| Formula | Symmetry | Functional | Result |
|---|---|---|---|
| AmMnSrRaO₆ | F4̄3m, cubic | r²SCAN+U | net magnetic moment 0.00 μB per atom |
| CuTi₂P₃O₁₂ | R3̄c, rhombohedral | r²SCAN | quadrupole coupling size (Ti) 0.607 MHz; highest NQR line (Ti) 0.130 MHz; field gradient Vzz (P) 0.68 ×10²¹ V/m²; field gradient's asymmetry (P) 0.52 |